{"formula": "GaAs(110), with one OH on each top Ga and one H on each top As", "case": "recoil ejection of Ga(OH) from the surface, kick along the outward normal to the group Ga(OH) as a whole, which has 3 Ga-As bonds to the surface and whose Ga lies 1.94 Å below the highest atom, 1.35 nm² cell at 0 K, one trajectory after a recoil of 6.641 eV", "xc": "r2SCAN molecular dynamics", "remark": "may be off, as the trajectory didn't conserve energy well", "normal kinetic energy of Ga(OH) at 167.8 fs [eV]": 0.30, "normal kinetic energy of Ga(OH) at 232.3 fs [eV]": 0.26}